DFT results

crystal & space group & case & method & remark & result \\
\hline
HfO2/Si(001) interface & - & Si atom (bonded to 1 O at 1.70 Å and 2 Si at 2.38 to 2.39 Å; 0.0 Å from the defect's centre; 0.3 Å into the Si from the interface) at a Si dangling bond (backed by two Si and one O) (charge -1; 0.3 Å into the Si from the interface) in a stack & PBEsol ΔSCF on HSE06 geometries & atoms' shifts narrowly missed their lab check; one small model of the interface; the frozen core made Si's shifts 12% too large in test molecules & Si 2p binding energy shift with respect to the same atom without the defect -1.20 eV; initial-state part of the defect-induced Si 2p BE shift (same atom, with vs. without the defect) -0.83 eV; final-state relaxation contribution to the Si 2p BE shift vs. the same atom with no defect -0.37 eV \\
amorphous InGaO_x (In/Ga = 1/1) & - & O atom (bonded to 1 In and 2 Ga at 1.81 to 2.16 Å), non-defective cell, melt-quench realization 3 & HSE06 on r2SCAN geometries & such values missed their lab check; a learned potential made the glass & ¹⁷O C_Q 4.46 MHz \\
splitting of surface-bound Ta(NH2)I2 into surface-bound TaI2 and NH2 on the nitrogen-terminated (10-11) face of the epsilon phase of TaN & - & - & harmonic transition-state theory on RPBE//rev-vdW-DF2 & - & log10 of the forward rate constant in s⁻¹ at 200 °C 5.0; log10 of the forward rate constant in s⁻¹ at 300 °C 6.4; log10 of the forward rate constant in s⁻¹ at 400 °C 7.4; log10 of the backward rate constant in site⁻¹ s⁻¹ at 300 °C and unit coverages 5.2 \\
amorphous SiO2 with 4.1 OH per nm² & - & reaction O-H* + MoCl5 → O-MoCl4* + HCl at a full inhibitor layer of dichlorodimethylsilane (bound by SiMe2Cl2 + H* → SiC2H6Cl* + HCl; 2.8 per nm²), less one molecule per cell,, 1.45 nm² cell & r2SCAN+rVV10 & one patch of a glass that a learned potential made; the slab has a lower form & dTS(H–Cl), reacting atoms 1.47 Å; dTS(Mo–O), reacting atoms 1.98 Å; dTS(O–H), reacting atoms 1.32 Å; dTS(Mo–Cl), reacting atoms 2.62 Å \\
m-phase HfO2 (P21/c) with a silicon content of 6.25% of all cations & - & -3% biaxial strain relative to the polar phase's (111) plane, lowest-energy orientation for this phase, one Hf30Si2O64 SQS cell & r2SCAN+rVV10 & not checked against measurements; the monoclinic phase is strongly distorted & smallest pseudocubic lattice constant 4.980 Å; bpc (apc ≤ bpc ≤ cpc) 5.110 Å; maximum pseudocubic lattice parameter 5.322 Å \\
m-HfO2(010) with TiN(001) top and bottom electrodes and 3.7 additional O atoms per nm² & - & Ti atom (bonded to 2 O at 1.91 to 2.51 Å and 5 N at 2.11 to 2.40 Å; bonded to the added O; 0.3 Å outside the electrode's outer plane) at interstitial O (2.0 Å into the monoclinic HfO2(010) from the electrode's outer plane) in a stack & PBEsol ΔSCF on r2SCAN geometries & atoms' shifts narrowly missed their lab check; one small model of the interface; includes a wider rearrangement of the stack & Ti 2p3/2 XPS peak position in binding energy (EF = 0, calibrated to one measured peak) 456.52 eV; Ti 2p XPS peak shift on the binding-energy scale, measured from the mean position inside the defect-free electrode 1.09 eV; ΔE_init(Ti 2p) relative to the mean binding energy inside the electrode of the defect-free cell 1.12 eV; screening term of ΔBE(Ti 2p) vs. avg. BE inside the electrode without the defect -0.03 eV \\
a single Ru adatom at an A step (with a square microfacet), with Al in every third site of its edge, of Ru(0001) & - & - & PBEsol & the same calculation in r2SCAN+rVV10 missed its lab check on metal adatoms; the added element's arrangement is assumed & adsorption energy at the step foot, relative to the free atom (negative = bound) -7.400 eV \\
a-Al2O3 (7.2 OH/nm²) & - & reaction OH* + FC6H4NH2 → C6H5FN* + H2O, lateral cell area 1.11 nm², under 10 Pa of gas & transition-state theory on optB88-vdW//r2SCAN+rVV10 & r2SCAN+rVV10 missed its lab check on sticking probabilities; one patch of a glass that a learned potential made; the slab has a lower form & Arrhenius activation energy referenced to the adsorbed state at 250 °C 1.40 eV; common logarithm of the forward reaction rate coefficient (per second, from the adsorbed state) at 250 °C -1.1; log10 of the back-reaction rate constant in s⁻¹ at 250 °C 8.4; decadic logarithm of the reaction probability per incident molecule at 250 °C -6.2 \\
Al3Nb (niobium trialuminide) & I4/mmm, tetragonal & Ti(Al) center, Al on 4d in the ideal crystal, tetragonal D0_22 polymorph & RPBE & not checked against measurements & formation energy above that of the most favorable Ti site, at the Al-rich extreme where the formation energy of a native defect falls to zero 3.30 eV; formation energy above that of the most favorable Ti site, at the Nb-rich extreme where the formation energy of a native defect falls to zero 0.38 eV; E_f − E_f,min for Ti sites at mid-range chemical potentials 1.39 eV \\
ZnInGaO4 (indium gallium zinc oxide) & R3m, rhombohedral & Fe(Ga) center, ordered structure, charge state +1, 4 unpaired electrons, phonon-carrier scattering neglected, defect concentration 1×10²⁰ cm⁻³, directionally averaged & PBEsol (partly with r2SCAN force constants) + T-matrix and Boltzmann transport & the same calculation in r2SCAN missed its lab check on dopants that give free carriers; the defect's scattering is probably a little low; leaves out scattering by the defect's spin or reorientation; the change in the bonds probably reaches beyond the atoms calculated; the real, disordered material conducts heat much less well & lattice thermal conductivity (LTC) at T = 200 K 38.4 W/m·K; lattice thermal conductivity (LTC) at T = 400 K 15.7 W/m·K; lattice thermal conductivity (LTC) at T = 600 K 9.81 W/m·K \\
diamond cubic Si & Fd-3m & Ge on Si's site next to Zn on Si's site, charge +1, spin 3/2, about C3v symmetry, nucleus: Si with 4 Si at 2.36 Å, 6.01 Å from the atom with the most spin, mean of 3 alike & DD-PBE0 on HSE06 geometries & the ground state is unsure; probably depends on the cell's size; sensitive to the k-mesh & site spin magnetisation (Voronoi-cell integration) 0.033 electrons \\
amorphous In-Ga-Zn oxide (In:Ga:Zn = 1:2:1) & - & O atom (neighbours Zn at 1.93 Å (which has 5 O), Zn at 1.99 Å (4 O), Zn at 2.02 Å (4 O), In at 2.22 Å (4 O); 2.91 Å from the defect) at an O vacancy holding one H (charge 0; as H on metal; the missing O was bonded to 1 In, 2 Ga and 1 Zn; nearest metals Ga at 1.7 Å, In at 1.8 Å, Ga at 2.1 Å, Zn at 2.6 Å and Zn at 3.6 Å) & LAK on r2SCAN geometries & a learned potential made the glass; this form is never the stable one in HSE06 & s-channel spin population in the atom's projector augmented-wave sphere 0.004 electrons; np↑ − np↓ within the atomic PAW sphere 0.049 electrons \\
reaction Ti(CH3CH(CH2)CH3)(N(CH3)2)2Cl* → Ti(N(CH3)2)2Cl* + CH3CH(CH2)CH3* on Al-terminated γ-TiAl(110) & - & - & optB88-vdW//rev-vdW-DF2 & the same calculation in rev-vdW-DF2 missed its lab check; the program warned about an electronic state & activation energy from the adsorbed reactant 0.48 eV \\
clean monoclinic HfO2(001) slab & - & surface Hf atom (bonded to 6 O; 0.8 Å below the adsorbate-free surface's top heavy atom) beside intact adsorbed acetic acid, coverage = 0.95/nm2 & r2SCAN ΔSCF on r2SCAN+rVV10 geometries & its lab check passed, but had no case like this; the surface is metastable, as it has a lower form; at best metastable, as a reacted form is lower; a bond of the surface opens; less sure for a transition metal in a compound & EB(Hf 4f7/2) − EB(substrate Hf 4f7/2) 0.17 eV; ΔBE_initial(Hf 4f7/2) vs. substrate peak 0.00 eV; final-state contribution to the Hf 4f7/2 core-level shift relative to the substrate peak 0.17 eV \\
Ge (germanium) & - & Mo(Ge) center, total magnetic moment 2 μB for q = 0 and 1 μB for q = -1 & r2SCAN & the spin is unsure; one charge would lose its carrier to a band; such values missed their lab check & Franck–Condon relaxation energy in charge state 0 after a vertical transition from charge state -1 0.06 eV; Huang–Rhys factor for lattice relaxation after the charge-state change -1 → 0, evaluated in charge state 0 3.2; accepting-mode phonon energy ħΩ for charge state 0, along the 0/-1 configuration coordinate 20 meV; Franck–Condon relaxation energy in charge state -1 after a vertical transition from charge state 0 0.06 eV; Huang–Rhys factor for lattice relaxation after the charge-state change 0 → -1, evaluated in charge state -1 3.1; accepting-mode phonon energy ħΩ for charge state -1, along the 0/-1 configuration coordinate 20 meV \\
InN (indium nitride) & - & vanadium incorporated on the indium sublattice, using elemental reference phases for the atomic chemical potentials & rev-vdW-DF2 with HSE06 band edges & an unsure finite-size correction; not checked against measurements & energy of defect formation with the Fermi level at the gap centre -3.92 eV; favoured charge state with the Fermi energy at the middle of the band gap 2 e \\
gas-phase dissociation Ir(thd)(CO)2⁺ → Ir(thd)(CO) + CO⁺ & - & thd: 2,2,6,6-tetramethyl-3,5-heptanedionato & ωB97M-V//ωB97X-D3(BJ) & not checked against measurements & dissociation energy D_0 9.24 eV \\
gaseous P(OEt)2 & - & name: diethoxophosphorus & PBE0-D3(BJ)//ωB97X-D3(BJ) & not checked against measurements & IE_v 7.45 eV; adiabatic ionization potential 6.33 eV; vertical EA 0.17 eV; AEA 0.49 eV; first VDE of the corresponding monoanion 0.75 eV \\
the gas-phase dissociative ionization e⁻ + nHexNH2 → CH3CH2CH2CH2CH2CH2NH⁺ (rearranged) + H + 2 e⁻ & - & parent molecule: hexylamine & CCSD(T)//ωB97X-D3(BJ) & - & thermochemical onset at 0 K 9.38 eV \\
a free-standing (112) film of 8 cation layers cut from tetragonal (P42/nmc) ZrO2 & - & indexed on a 3.6 × 3.6 × 5.2 Å cell, with 3 × (O replaced by NH) on each face per 37 Å² cell & HSE06 on r2SCAN+rVV10 geometries & this method missed its lab check; sensitive to the arrangement of H; the k-mesh can miss a band edge & IE from the bulk valence band edge (two-face mean) 6.18 eV \\
beta-Si3N4 & P63/m & P on Si's site, charge -1, Cs symmetry & RPBE at r2SCAN's lattice & further local modes may be missing & average distance between the defect P atom and 3 neighboring N atoms 1.765 Å \\
a-In-Ga-O (In:Ga = 3:1) containing an F_i defect & - & site where it relaxes to a fluoride ion in the -1 charge state, F coordinated to Ga (1.95 Å) and In (2.33 Å), Fermi level at the CBM, relative to ½F2 & DD-PBE0 & a learned potential made the glass; not checked against measurements; one site in one model & energy of formation for charge state -1 -2.81 eV \\
CH2CHCHCHCHCHCC* + O* -> CHCHCHCHCHCHCC* + OH* on Cu (111) & - & - & optB88-vdW//rev-vdW-DF2 & not checked against measurements & reaction energy for separately adsorbed reactants and products 0.21 eV \\
gas-phase reaction Si(CH3)3(N(CH3)2) + cyclo[OSiH2OSiH2OSiH2OSiH2] → Si(CH3)3(OSiH2OSiH2OSiH2OSiH2N(CH3)2) & - & second reactant: a molecular model of a siloxane ring of four Si; surface modeled: silica & ωB97X-D3(BJ) & - & R_Si–N (reacting bond in reactant 1) 1.74 Å; Mayer bond order of the reacting Si-N bond in the first reactant 1.07; net charge on the Si atom in reactant 1 by Hirshfeld partitioning 0.41 e; d(Si–O) of the reacting bond in the second reactant 1.63 Å; MBO of the reacting Si–O bond in reactant 2 1.12; reaction-site Si charge in the second reactant from Hirshfeld population analysis 0.5 e \\
m-phase ZrO2 (P21/c) with a cerium content of 12.5% of all cations & - & +2% biaxial strain relative to the polar phase's (111) plane, lowest-energy orientation for this phase, one Zr28Ce4O64 SQS cell & r2SCAN+rVV10 & - & V per cation 34.92 Å³; half the trace of the in-plane stress tensor (tensile positive) -1.0 GPa \\
charge-compensated Mo-doped monoclinic HfO2 (P21/c) with Mo on 12.5% of the metal sites and metal vacancies on 6.25% of the metal sites & - & no applied stress, one SQS realization with cell contents Hf26Mo4O64 & r2SCAN+rVV10 & - & angle between the a and c axes of the monoclinic cell (β) 98.9 deg; V per cation 33.99 Å³ \\
an O vacancy near the interface of amorphous Al2O3 on amorphous InGaZnO4 & - & 5.1 Å into the amorphous InGaZnO4 from interface 2, at a site bonded to 2 In + 2 Zn & HSE06 & one site in one model; includes a wider rearrangement of the stack; not converged with the cell's size; a lower structure may be missing; this method missed its lab check & effective correlation energy U for defect charge q = +1 -1.32 eV \\
aqueous-phase Si–O bond scission by HF + H3O⁺ in the SiO2 model cluster SiF3-OSiF3 & - & associative mechanism, 3 additional explicit waters, preformed etchant complex at 1 mol/L & r2SCAN-D4/SMD//B3LYP-D4 & this method missed its lab check; rough, as its top isn't a saddle & ΔG‡(25 °C, largest rise from reactants or any earlier minimum) 32.3 kJ mol⁻¹; log10 of the per-bond transition state theory rate in s⁻¹ at 25 °C with 1 M preformed etchant complex 7.1 \\
gas-phase ligand-exchange reaction HfCl4 + Al(CH3)3 → Hf(CH3)Cl3 + Al(CH3)2Cl & - & - & PW6B95-D3(BJ)//ωB97X-D3(BJ) & not checked against measurements & ΔHr(T = 298 K) 13.0 kJ mol⁻¹ \\
F⁻ attack on a Si(GeH3)F2-GeH3 cluster representing SiGe with Si–Ge bond rupture in aqueous medium & - & 3 added explicit waters, c(etchant) = 1 mol/L, along the associative path & LC-ωPBE-D3(BJ)/SMD//B3LYP-D4 & this method missed its lab check; no saddle was found, so a constrained structure stands in for it & Gibbs free energy of the first transition state (Si-F bond formation) relative to the separated reactants at 25 °C 33.9 kJ mol⁻¹ \\
Al5Mo & R-3c, rhombohedral & r2SCAN-relaxed structure & HSE06 + Boltzmann transport with a constant mean free path & not checked against measurements & orbital magnetoresistance with the field perpendicular to the current (three-axis average, field × mean free path = 100 T nm) 1.9 %; orbital magnetoresistance with the field perpendicular to the current (three-axis average, field × mean free path = 1000 T nm) 32 %; three-axis-averaged longitudinal orbital magnetoresistance at Bλ = 100 T·nm 0.87 %; three-axis-averaged longitudinal orbital magnetoresistance at Bλ = 1000 T·nm 17 % \\
free-standing Hf0.5Zr0.5O2 slab (parent phase: polar orthorhombic Pca21, orientation: (111), cation layers: 4) & - & polarization along the c axis, alternating Hf/Zr layers, bare surfaces & one-shot HSE06 on r2SCAN+rVV10 orbitals and geometries & not checked against measurements & parent-crystal ΔE vs. bulk monoclinic (P21/c) 66.1 meV per cation \\